DFT results

Within r2SCAN+rVV10, the etch step HF(g) → F (on 1 Ti) + H (on 1 O) (HF splitting its H-F bond, starting over Ti and O) on fluorinated anatase TiO2(001), with 4.7 terminal F per nm² (1.28 nm² cell) is found to have a r(F-H) at the TS, bond broken of 1.04 Å and a lower bound for the TS imaginary mode (magnitude) of 240 cm^-1.
Within r2SCAN+rVV10, the etch step HF(g) → F (on 2 Mo) + H (on 1 O) (HF splitting its H-F bond, starting over Mo and O) on Mo(110), with half a layer of O in threefold hollows (2×1) (1.12 nm² supercell) is found to have a r(F-H) at the TS, bond broken of 1.11 Å and a lower bound for the TS imaginary mode (magnitude) of 432 cm^-1.